compound & case & method & remark & C 1s core ionization energy (relative to the vacuum level of the surface with no adsorbate, calibrated using one experimental peak) [eV] \\
\hline
hydroxylated m-HfO$_{2}$(-111) slab with 2.3 singly coordinated and 2.3 bridge-bonded OH groups per nm² of surface & C atom (in C8H18HfO2; bonded to O and 3 C; one of 2 alike) of the adsorbed product of the step O-H* + O-Hf(OtBu)3* → (O)2Hf(OtBu)2* + tBuOH (earlier: Hf(OtBu)4 binds at O-H and loses OtBu as tBuOH), areal coverage of 0.76 per square nanometer & r²SCAN ΔSCF on r²SCAN+rVV10 geometries & its lab check passed, but had no case like this; the product may have lower forms & 291.35 \\